Calculated properties

[r²SCAN+rVV10] Ge1 Pd1 S3 (space group C2/m), Ga_Ge, 1 in 6: lattice constant a = 14.02 Å, b-axis length = 3.478 Å, lattice constant c = 8.942 Å, average distance from the impurity site to the 4 nearest atoms = 2.271 Å, volume change per atom = -1.212 %
[r²SCAN+D3(BJ)] HfSnSe2Te2 (space group P3m1), Br substituting for Te (next to 3 Hf), 1 in 8: lattice constant a = 3.900 Å, lattice constant c = 12.98 Å, average distance from the impurity site to the 3 nearest atoms = 2.822 Å, volume change per atom = -1.067 %
[r2SCAN meta-GGA] As3 Ga4 In2 Sb3 (space group P31m), S_As, 1 in 9: lattice constant a = 7.423 Å, lattice constant c = 6.981 Å, average distance from the impurity site to the 4 nearest atoms = 2.598 Å, volume change per atom = 0.481 %
[r2SCAN meta-GGA] Bi1 Ca8 Sb5 (space group I-4), Sn_Sb (site 1 of 2), 1 in 10: lattice constant a = 9.544 Å, lattice constant c = 9.464 Å, average distance from the impurity site to the 8 nearest atoms = 3.404 Å, volume change per atom = 0.493 %
[r2SCAN meta-GGA] ordered Zr1.25Ti0.75N (space group Pmm2): lattice constant a = 3.209 Å, b-axis length = 7.378 Å, lattice constant c = 7.500 Å
[r2SCAN meta-GGA] Ca2 Pd1 Sr1 Y1 (space group P2/m), Au_Pd, 1 in 6: lattice constant a = 5.497 Å, b-axis length = 5.798 Å, lattice constant c = 5.805 Å, average distance from the impurity site to the 6 nearest atoms = 2.894 Å, volume change per atom = 0.827 %
[r2SCAN meta-GGA] ordered In0.6Ga0.4As0.4Sb0.6 (space group R3m), Te_As (next to 4 In), 1 in 8: lattice constant a = 4.433 Å, average distance from the impurity site to the 4 nearest atoms = 2.915 Å, volume change per atom = 2.036 %
[r²SCAN+D3(BJ)] Cd1 O4 Sn1 Zn2 (space group Pm) (remark: doubtful: a label or description may not fit the structure that was computed): lattice constant a = 4.818 Å, b-axis length = 3.345 Å, lattice constant c = 7.220 Å
[r2SCAN meta-GGA] TaCo2Al (space group Fm-3m), Sr substituting for Ta, 1 in 8: lattice constant a = 5.971 Å, average distance from the impurity site to the 8 nearest atoms = 2.747 Å, volume change per atom = 2.572 %
[r2SCAN meta-GGA] Cr1 Mn1 V3 (space group C2/c), Cd_Mn, 1 in 6: lattice constant a = 4.118 Å, b-axis length = 14.69 Å, lattice constant c = 4.116 Å, average distance from the impurity site to the 8 nearest atoms = 2.629 Å, volume change per atom = 2.718 %
[r2SCAN meta-GGA] Hg2InAlCl4 (space group Cm), Pb substituting for In, 1 in 4: lattice constant a = 6.042 Å, b-axis length = 13.31 Å, lattice constant c = 6.351 Å, average distance from the impurity site to the 8 nearest atoms = 3.183 Å, volume change per atom = -0.235 %
[r2SCAN meta-GGA] Ba3 Mg2 Zn1 (space group P4/mmm): lattice constant a = 4.205 Å, lattice constant c = 13.22 Å, ρ_calc = 3.737 g/cm^3, average nearest-neighbor distance = 3.656 Å, minimum interatomic distance = 3.561 Å
[r2SCAN meta-GGA] Al1 Ga4 Rh1 (space group I4/mcm): lattice constant a = 6.390 Å, lattice constant c = 9.659 Å
[r2SCAN meta-GGA] Au8 In3 (space group C2/m), Ag_In (next to 11 Au and 1 In), 1 in 9: lattice constant a = 9.430 Å, b-axis length = 4.200 Å, lattice constant c = 10.52 Å, average distance from the impurity site to the 12 nearest atoms = 2.953 Å, volume change per atom = -0.753 %
[r2SCAN meta-GGA] Nb3Au2 (space group I4/mmm), Zn substituting for Au, 1 in 10: lattice constant a = 3.395 Å, lattice constant c = 15.25 Å, average distance from the impurity site to the 14 nearest atoms = 3.009 Å, volume change per atom = -0.683 %
[HSE06 hybrid DFT] Bi1 Ge1 Li1 Te3 (space group P3m1): lattice constant a = 4.303 Å, lattice constant c = 10.72 Å, ρ_calc = 6.486 g/cm^3, average nearest-neighbor distance = 2.983 Å, minimum interatomic distance = 2.885 Å